{"compound": "α-cristobalite SiO2(101) with 4.9 single silanols per nm²", "system": "band of the C-C stretch of CH2 bonded to C and Si (mixed with the C-C stretch of CH3 bonded to C; rock of CH3 bonded to C; one mode per cell) at the reacting site after the step O-H* + Si(nPr)Cl3 → O-Si(nPr)Cl2* + HCl, 1.6 nm² cell", "method": "rev-vdW-DF2", "remark": "not checked against measurements; the product may have lower forms", "surface-normal component of the infrared intensity per cell [km/mol]": 0.1}
{"compound": "clean Mo(110) surface", "system": "band of the antisymmetric deformation of CH3 bonded to Pt (mixed with the antisymmetric deformation of CH3 bonded to two Mo and Pt; 2 modes per cell) at the reacting site after the step Pt(MeCp)Me3 → Pt(MeCp)Me2* + Me*, 1.1 nm² surface cell", "method": "r²SCAN+rVV10", "remark": "not checked against measurements; other bonds also changed, which the equation doesn't show; the product may have lower forms", "surface-normal component of the infrared intensity per cell [km/mol]": 0.2}
{"compound": "bare Ru(0001)", "system": "band of the rock of CH3 bonded to Si (mixed with the rock of CH3 bonded to Ru and Si; the lower in wavenumber of 2 such; one mode per cell) at the reacting site before the step SiMe3* → SiMe2* + Me* (earlier: SiMe3(NMe2) dissociates at its bond to NMe2), 1.0 nm² cell", "method": "r²SCAN+rVV10", "remark": "not checked against measurements", "surface-normal component of the infrared intensity per cell [km/mol]": 1.5}
{"compound": "Si(110) with adsorbed H covering the rest of the surface", "system": "band of the rock of CH3 bonded to Ga (the 2nd highest in wavenumber of 3 such; 2 modes per cell) at the reacting site after the step Ga(CH3)3(g) → Ga(CH3)2* + CH3* (at two bonded surface atoms (bare Si and bare Si)), 1.3 nm² surface cell", "method": "PBEsol", "remark": "not checked against measurements; the product may have lower forms; rough, from few k-points", "IR band intensity per simulation cell (sum over both field directions parallel to the surface) [km/mol]": 52}